DFT results

In on Hf's site next to Si on Hf's site in monoclinic HfO2 (space group P21/c) (charge -1) was studied in r2SCAN, where its average Bader charge of 2 O atoms 1.3 Å from the defect center equals -1.47 e, its Bader charge of one O atom 2.4 Å from the defect center equals -1.50 e, its Bader charge of one O atom 2.5 Å from the defect center equals -1.34 e, its Bader charge of one O atom 2.6 Å from the defect center equals -1.28 e, its Bader charge of one O atom 2.9 Å from the defect center equals -1.35 e and its Bader charge of one O atom 3.0 Å from the defect center equals -1.51 e.
The Mg–Si complex (MgGa–SiGa) in β-Ga2O3 (charge 0, on the Ga site with 6 O at 1.94 to 2.07 Å and the Ga site with 4 O at 1.84 to 1.87 Å, atom: O with 1 Si at 1.63 Å, 1 Ga at 1.87 Å and 1 Mg at 2.09 Å, 1.6 Å from the defect) was studied in r2SCAN, where its ground-state q_Bader(O) equals -1.52 e and its defect-induced change in the Bader charge on oxygen equals -0.22 e.